Calculated properties

Task: estimate the RPBE result for vacancy-assisted diffusion of substitutional gold on tantalum sites in bcc Ta (path: the lowest for long-range travel).
Answer: E_m 1.17 eV

Task: estimate the r2SCAN on r2SCAN+rVV10 geometries result for a slab model of the orthorhombic Pca21 ZrO2 (001) surface (free-standing, 4 cation layers) (polarized along c, with F⁻ adsorbates on the positive surface and fluorine substituted for oxygen on the negative, each at a coverage of 1 per 27 Å²) (remark: not checked against measurements).
Answer: surface energy σ (mean of both faces, relative to the crystal and free HF and H2O at 0 K) 0.98 J/m^2, energy measured from bulk monoclinic (P21/c) and reservoirs of free HF and H2O at 0 K 457.4 meV per cation, bulk energy of the parent phase with respect to monoclinic P21/c bulk 50.0 meV per cation and vacuum level difference between the polar faces (positive minus negative) -1.13 eV

Q: What does PBEsol ΔSCF on r2SCAN+rVV10 geometries give for a C atom (bonded to 3 H and O) of intact adsorbed MeOH on hydroxylated monoclinic HfO2(-111) surface (2.3 terminal OH/nm², 2.3 bridging OH/nm²) (adsorbed at an areal density of 0.76/nm²) (remark: not checked against measurements)?
A: The C 1s XPS chemical shift from C bound to 3 H and one O in gaseous methanol is -1.01 eV.

Q: What does r2SCAN ΔSCF on r2SCAN+rVV10 geometries give for an O atom (in C4H10AlO4; bonded to 2 O) of the adsorbed product of the step O-AlMe(OiPr)* + O3 → O-AlMe(OCMe2-OOOH)* (earlier: AlMe2(OiPr) monomer binds at O-H and loses Me as CH4) on α-cristobalite SiO2(101) with 4.9 single silanols per nm² (coverage 0.61 per nm²) (remark: not checked against measurements; the product may have lower forms)?
A: The initial-state part of the O 1s shift (relative to O bonded to 2 O in gaseous O3) is -4.95 eV.

Q: What does PW6B95-D3(BJ)//ωB97X-D3(BJ) give for the gas-phase oxidative addition CoCp(CO) + H2O → CoHCp(OH)(CO) (remark: the same calculation in ωB97M-V missed its lab check on transition metals' reaction enthalpies)?
A: The Δ_rH(298 K) is 66.2 kJ mol⁻¹.

Task: estimate the rev-vdW-DF2//r2SCAN+rVV10 result for Hf(OMe)4 adsorbed on amorphous Al2O3 with 7.2 OH per nm² (undissociated, 0.90 molecules/nm²) (remark: not checked against measurements; partly dissociated, with a bond stretched by over 18%; one small patch, and a learned potential made the glass; counts from the monomer, though the vapour can be largely dimers; the surface is metastable, as it has a lower form; a bond of the surface opens).
Answer: adsorption energy, defined as E(adsorbate/surface) − E(surface) − E(free adsorbate) -2.45 eV

Q: What does detailed balance with unit sticking on rev-vdW-DF2 give for C2H2 adsorbed on Si-terminated tetragonal WSi2(112) (remark: this method missed its lab check on binding energies)?
A: The lg(k_des/s⁻¹) at T = 200 °C is -6.2, the lg(k_des/s⁻¹) at T = 300 °C is -2.1 and the lg(k_des/s⁻¹) at T = 400 °C is 0.8.

Task: estimate the DD-r2SCAN result for rhenium incorporated on the gallium sublattice (ReGa) in Ga1 In1 O4 Zn1 (No. 10) (cation-ordered structure, total magnetic moment 2 μB for q = +2 and 3 μB for q = +1).
Answer: configuration-coordinate difference ΔQ between the q = +2 and q = +1 equilibrium geometries 3.75 amu^½ Å and largest shift in atomic position between the relaxed +2 and +1 charge states 0.21 Å

Q: What does DFT (PBEsol) give for Ag transport along the Σ7 symmetric tilt grain boundary of fcc Au (boundary plane (321), tilt axis [-111]) (remark: the same calculation in r2SCAN missed its lab check; may depend on the cell's width)?
A: The E_m(Ag_i) along [-111], interstitial or interstitialcy is 0.65 eV and the E_m(Ag_i) along [1-45], interstitial or interstitialcy is 0.69 eV.

Q: What does rev-vdW-DF2 give for CH3C(C)CH2(ads) → CH3C(C)CH(ads) + H(ads) on the Mo(110) surface (remark: not checked against measurements)?
A: The reaction energy relative to isolated adsorbed species, without coadsorbate interactions is -0.52 eV.

Q: What does ωB97M-V//ωB97X-D3(BJ) give for gaseous LaCl2(SH) (name: dichloro(sulfanyl)lanthanum)?
A: The proportion of S 3p character in the vertically ionised molecular orbital is 88 %, the proportion of La 5d character in the vertically ionised molecular orbital is 9 % and the r_rms (ionized orbital, vertical ionization) is 1.4 Å.

Task: estimate the DD-RSH-CAM result for platinum incorporated on the silicon sublattice (PtSi) in α-Si3N4 (No. 159) (Wyckoff position 6c, coordinated by 4 N at an average distance of 1.74 Å).
Answer: maximum stable charge state 2 e and lowest stable charge state -4 e